When the reaction Al* + 3 F* + N2H4(g) → AlF3(N2H4)(g) at the added Al atom (originally bonded to 5 F) on α-AlF3(01-12) decorated with a single added AlF3 unit (1.92 nm² surface cell) is calculated with r²SCAN+rVV10 (remark: not checked against measurements), the ΔE_overall per atom removed is 1.59 eV.
When the reaction Hf* + 4 F* + Hacac(g) → Hf vacancy + HfF3(acac)(g) + HF(g) at a top Hf atom (originally bonded to 6 F; already out on the surface, 6.3 Å from its lattice site) on fluorinated m-HfO2(-111), F areal density 18.3 × 10¹⁴ cm⁻² (with surface reconstruction, 1.31 nm² surface cell) is calculated with ωB97M-V//r²SCAN+rVV10 (remark: r2SCAN+rVV10 missed its lab check on which materials etch; the surface has many rebuilt forms, and lower ones may exist; the surface is metastable, as it has a lower form), the ΔE_overall per atom removed is 2.21 eV.
When the reaction Zr* + 4 F* + 2 SiBr4(g) → ZrF2Br2(g) + 2 SiFBr3(g) at the added Zr atom (originally bonded to 6 F) on β-ZrF4(100) with one added ZrF4 unit (1.54 nm² cell) is calculated with r²SCAN+rVV10 (remark: this method missed its lab check on which materials etch), the ΔE_overall per atom removed is 1.30 eV.